Computed values

* PbCa3H2 (110) in Cmcm, 20.8 Å film: HSE06 calculated direct band gap 0.461 eV
* W5V3 in P4/mmm: PBEsol (remark: without LO-TO splitting) ω_max(Γ) 324 cm-1
* CaB2N3H13 in P21/c: HSE06+D3 calculated largest energy gap near the Fermi level 6.122 eV, calculated HOMO-LUMO gap 6.122 eV
* CdBaOS, film, in (11-20) orientation,, about 8 Å thick (on the ordered crystal's own axes), with Ca for the outermost Ba: r²SCAN conduction band minimum below the vacuum level 2.95 eV
* Pd2Si in P-62m: SCAN near-Fermi-level density of states (DOS, window half-width ≈ 0.4 eV) 0.206 states/eV per atom
* AuLiS2 in C2/m: BLYP calculated bandgap energy 0.21 eV
* Ag2Au4Ca in I4/mmm: PBEsol volume 19.0 A^3/atom
* InTa5 in C2/m, Mo at the Ta position (Mo(Ta)) (site 1 of 3), 1 in 20: r²SCAN substitution energy -0.06 eV